Compound & System & Method & Remark & Result \\
\hline
CH$_2$CCH$_2$ adsorbed on silicon-terminated IrSi(011) (lattice axes b < a < c) with a precoverage of 15.3 Si per nm² & 1.57 nm² cell & rev-vdW-DF2 & the surface itself rearranges; the layer is metastable & nearest surface Si distance from adsorbate C 1.92 Å; r$_{max}$(C–H), adsorbate-internal bonds 1.11 Å; max. C-C bond length (adsorbate) 1.56 Å \\
CH$_2$CHCC on Si/Ti-terminated Ti$_5$Si$_3$(0001) & - & rev-vdW-DF2 & the program warned about an electronic state & nearest surface Si distance from adsorbate C 1.82 Å; nearest surface Ti distance from adsorbate C 2.08 Å; max. C-C bond length (adsorbate) 1.44 Å; r$_{max}$(C–H), adsorbate-internal bonds 1.10 Å \\